DFT results

Formula	Space group	System	measured	Theory	Remark	Result
Nb3MoO6	R3	-	-	PBE+D2	-	density of states N(E) averaged over approximately EF ± 0.4 eV 0.587 states/eV per atom
Ga5 In1 N6	#156	C incorporated on the N sublattice (CN) (site 2 of 6), 16.7% C	-	DFT (PBE)	doubtful	total magnetic moment per cell 0.074 μB; maximum local spin moment 0.027 μB
Bi1 Sb1 Sn1 Te4	#160	two-dimensional (2D) nanosheet, 1 layer	-	SevenNet-l3i5 (machine-learned potential)	doubtful: it includes the strain energy of another functional's geometry	formation energy per atom -0.20 eV atom⁻¹
Nb3Ir	Pm-3n	-	-	DFT (PBEsol)	-	density of states N(E) averaged over approximately EF ± 0.4 eV 0.740 states/eV per atom; Hill shear modulus 108.2 GPa; VRH Young's modulus 282.1 GPa; elastic tensor component C11 450.6 GPa; elastic tensor component C12 133.9 GPa; elastic tensor component C44 83.49 GPa
Sr2MnO4	I4/mmm	-	-	DFT (LDA)	-	calculated widest gap in the density of states around EF 0.595 eV; calculated energy of the lowest unoccupied state relative to the highest occupied state 0.595 eV
GaAl3O6	R3	neutral Al vacancy (site 3 of 3), 70-atom cell, from the pure elements	-	DFT (r2SCAN)	-	energy of formation 13.05 eV
ordered WSe1.5S0.5	#8	two-dimensional (2D) nanosheet, 1 layer	-	DFT (LDA)	doubtful	electron affinity (EA) 3.99 eV
Hf1 O4 Si1	#65	(010) facet, 9.8 Å film	-	HSE06@PBE	-	valence band maximum below the vacuum level 8.09 eV
Fe1 Se1	#186	(10-10) facet, 13.5 Å film	-	DFT (PBE)	not the ground state	average nearest-neighbor distance 2.375 angstrom; film thickness t from the outermost nuclear positions 11.17 angstrom; minimum distance between any two atoms 2.340 angstrom
Mg3 Ru2	#213	(001) facet, 3.5 Å film	-	DFT (LDA)	doubtful: it includes the strain energy of another functional's geometry	surface formation energy 1.79 J/m2
Al1 N6 Sc5	#12	(100) facet, 19.9 Å film	-	DFT (r2SCAN)	-	calculated energy gap 0.47 eV
Al5 Ga1 N6	-	thin (10-10)-oriented layer, about 9 Å thick ({11-20} on the underlying hexagonal axes)	-	DFT (PBEsol)	-	valence band maximum below the vacuum level 5.89 eV
Pd2 Si2 Th1	-	thin (100)-oriented layer, about 10 Å thick, with Mn for the outermost Pd	-	DFT (LDA)	-	magnetic moment per atom 0.42 μB/atom
zinc-blende SiGe	F-43m	-	Si0.5Ge0.5 (alloy, amorphous): optical gap 1.45 eV (film, hydrogenated a-Si,Ge:H, about 50 at.% Ge, glow discharge, Tauc plot)	DFT (PBEsol)	-	calculated widest gap in the density of states around EF 0.469 eV; calculated energy of the lowest unoccupied state relative to the highest occupied state 0.469 eV
ordered Ta0.5Nb0.5P	#44	-	-	DFT (PBE)	-	lattice parameter a 3.333 angstrom; lattice constant b 3.346 angstrom; unit cell dimension c 11.42 angstrom
FeCoNi	Imm2	(010) surface, 7.0 Å film	-	DFT (LDA)	-	density of states N(E) averaged over approximately EF ± 0.2 eV 1.403 states/eV per atom; DOS spin polarization near EF -43.06 %; maximum local spin moment 2.587 μB
Ir1 O5 W1	#38	(110) facet, 4.1 Å film	-	DFT (PBE)	-	average nearest-neighbor distance 1.822 angstrom; film thickness t from the outermost nuclear positions 4.840 angstrom; minimum distance between any two atoms 1.696 angstrom
ordered Sn0.75Si0.25S2	#12	two-dimensional (2D) nanosheet, 1 layer	-	PBE+D3(BJ)	-	valence band maximum below the vacuum level 6.58 eV
ordered InSe0.5S0.5	#186	-	-	optB88-vdW	doubtful: it includes the strain energy of another functional's geometry	formation energy per atom -0.55 eV atom⁻¹
HfZrO4	P21/c	(001) surface, 10.7 Å film	-	DFT (r2SCAN)	-	electron affinity (EA) 2.67 eV
Cd3 S2 Te1	#156	under -3% of biaxial strain in the (0001) plane (on the ordered crystal's own axes)	-	DFT (r2SCAN)	-	calculated energy of the lowest unoccupied state relative to the highest occupied state 0.000 eV
K1 Li1 S2 Zn1	#119	(100) facet, 3.9 Å film	-	DFT (PBEsol)	-	valence band maximum below the vacuum level 4.79 eV
zinc-blende GaN	-	neutral N vacancy (VN), 32-atom cell	-	DFT (PBE)	-	average outward displacement of the defect's nearest neighbors -0.033 angstrom; displacement d_max of the most displaced host atom 0.033 angstrom
V	Im-3m	neutral H interstitial, 32-atom cell, from the pure elements	-	DFT (PBE)	-	energy of formation -0.36 eV
NbWSe4	P-6m2	As substituting for Se (next to 3 Nb), 1 in 16	-	GFN1-xTB (tight binding)	-	density of states N(E) averaged over approximately EF ± 0.4 eV 0.624 states/eV per atom
Au1 Pd1	#166	Ag incorporated on the Au sublattice (AgAu), 1 in 16	-	LAK	doubtful	density of states N(E) averaged over approximately EF ± 0.4 eV 0.571 states/eV per atom
C1 N3 Zr4	#12	(010) facet, 8.0 Å film	-	DFT (PBEsol)	-	electron work function 3.58 eV
ordered Mg0.5Hg1.5SO	#156	-	-	DFT (PBE)	-	average volume per atom 20.9 Å^3/atom
N2 Nb1 Ti1	#156	-	-	DFT (r2SCAN)	-	density of states N(E) averaged over approximately EF ± 0.2 eV 0.686 states/eV per atom; mean Fermi velocity ⟨vF⟩ 2.888 10⁵ m/s
ordered Hf0.4Zr0.2Ti0.4S2	#5	two-dimensional (2D) nanosheet, 1 layer	-	rev-vdW-DF2	-	harmonic average of the effective mass of holes over crystal directions 0.210 m_e
AlB2N2P	Imm2	(100) surface, 3.8 Å film	-	PBE+D3	doubtful: it includes the strain energy of another functional's geometry	surface formation energy 2.28 J/m2
KCaCO3F	P-6m2	(11-20) surface, 12.9 Å film	-	HSE06@PBE	-	calculated Eg (direct) 5.631 eV